1. Rb2U3OsO12 [C2/m]: DFT (r2SCAN) volume 18.1 Å³/atom